Calculated properties

According to GGA-PBEsol, SrZrAs<sub>2</sub>O<sub>8</sub> in C2/m has a bulk modulus of 53 GPa.

According to GGA-PBEsol, IrNiSi<sub>4</sub> in P4/mmm has a bulk modulus of 181 GPa.

According to PET-OMat-S (machine-learned potential), Pt<sub>9</sub>MgAl<sub>2</sub> in P-3m1 has a bulk modulus of 194 GPa.

At the SevenNet-l3i5 (machine-learned potential) level, AgCuAlTe<sub>3</sub> in P1 shows a bulk modulus of 41 GPa.

At the GGA-PBEsol level, ScAlIn in F-43m shows a bulk modulus of 65 GPa.

According to MACE-MPA-0 (machine-learned potential), TaNb2Pt3 in P4/mmm has a bulk modulus of 248 GPa.

According to PET-OMat-S (machine-learned potential), CdAl<sub>4</sub>As<sub>4</sub>Se in R3m has a bulk modulus of 62 GPa.

According to MACE-MPA-0 (machine-learned potential), ordered WGe<sub>0.25</sub>Si<sub>1.75</sub> in P4mm has a bulk modulus of 294 GPa.

According to GGA-PBEsol, Ge3P2As in C2/m has a bulk modulus of 55 GPa.

According to BEEF-vdW, ordered Mg<sub>0.25</sub>Cd<sub>0.75</sub>B<sub>2</sub> in P6/mmm has a bulk modulus of 143 GPa.

At the GGA-PBEsol level, Fr<sub>2</sub>Ag<sub>5</sub>AuS<sub>4</sub> in C2/m shows a bulk modulus of 13 GPa.

At the PET-OMat-S (machine-learned potential) level, Ni2Ag5 in C2/m shows a bulk modulus of 107 GPa.

At the GGA-PBEsol level, In<sub>3</sub>AlGa<sub>2</sub>Sb<sub>6</sub> in P31m shows a bulk modulus of 46 GPa.

According to PET-OMat-S (machine-learned potential), V<sub>4</sub>CrFe in P4/mmm has a bulk modulus of 200 GPa.

According to GGA-PBEsol, Zr<sub>2</sub>InC in R3m has a bulk modulus of 127 GPa. As measured, Zr2InC (MAX 211) has a bulk modulus of 127 GPa (anvil cell compression).

According to GGA-PBEsol, MgCdSi<sub>2</sub>Sb<sub>3</sub>As in P1 has a bulk modulus of 52 GPa.

At the GGA-PBEsol level, WO<sub>2</sub> in Fm-3m (at 5 GPa) shows a bulk modulus of 350 GPa.

At the HSE06 hybrid DFT level, YAu<sub>3</sub>Ge in P4mm shows a bulk modulus of 111 GPa.

According to GGA-PBEsol, ordered BaSe<sub>0.8</sub>Te<sub>0.2</sub> in I4/m has a bulk modulus of 38 GPa.

At the GGA-PBEsol level, RaMgSbH in P3m1 shows a bulk modulus of 35 GPa.

According to GGA-PBEsol, ZrTi3Sb2P2 in P3m1 has a bulk modulus of 125 GPa.

At the GGA-PBEsol level, Lu<sub>5</sub>YO<sub>9</sub> in P31m shows a bulk modulus of 161 GPa.

According to HSE06 hybrid DFT, ScPdCuZn in F-43m has a bulk modulus of 111 GPa.

According to PET-OMat-S (machine-learned potential), AuCu<sub>4</sub>Ag in F-43m has a bulk modulus of 124 GPa.

At the GGA-PBEsol level, In<sub>2</sub>ScAsS<sub>3</sub> in Cm shows a bulk modulus of 22 GPa.

According to GGA-PBEsol, RbKAuSb in P21/m has a bulk modulus of 18 GPa.

According to PET-OMAD-S (machine-learned potential), MgCd<sub>4</sub>SSe<sub>4</sub> in Imm2 has a bulk modulus of 51 GPa.

At the PET-OMAD-S (machine-learned potential) level, Sc<sub>2</sub>TiNb<sub>3</sub>Mo<sub>3</sub>Ga<sub>3</sub> in Cmm2 shows a bulk modulus of 135 GPa.

According to PET-OMAD-S (machine-learned potential), TiRuRhAl in P4mm has a bulk modulus of 202 GPa.

At the GGA-PBEsol level, Na2SiP2 in Ibam shows a bulk modulus of 33 GPa.

At the GGA-PBEsol level, CsZnAs in P4/nmm shows a bulk modulus of 20 GPa.

At the GGA-PBEsol level, Hf<sub>2</sub>TiRh<sub>3</sub> in P4/mmm shows a bulk modulus of 197 GPa.